Computed values

transition-state theory on rev-vdW-DF2//r2SCAN+rVV10 predicts that the reaction C12H28NSi* → CH3* + C11H25NSi* at a full inhibitor layer of (dimethylamino)dimethyl(octyl)silane (bound by SiMe2(nOct)(NMe2) → SiC12H28N* + ½ H2; 1.1 per nm²) on pristine (100) surface of TiN (supercell area of 1.78 nm²) (remark: r2SCAN+rVV10 missed its lab check on layers' densities and losses; a higher saddle may lie on the way; the products may lie far above their lowest places; the saddle may be that of another motion; with estimated vibrations) has a log10 of the reverse rate constant in s⁻¹ (250 °C) of 12.6.